Calculated properties

At the RPBE level, Mo adatom at a close-packed Au(100) step (remark: the same calculation in r2SCAN+rVV10 missed its lab check on metal adatoms; the adatom is metastable, as it's lower once it enters or rearranges the surface) shows an adsorption energy at the step foot, relative to the free atom (negative = bound) of -2.821 eV.
At the DFT (PBEsol) level, Co adatom at a close-packed Ir(100) step (remark: the same calculation in r2SCAN+rVV10 missed its lab check on metal adatoms) shows an adsorption energy at the step foot, relative to the free atom (negative = bound) of -5.906 eV.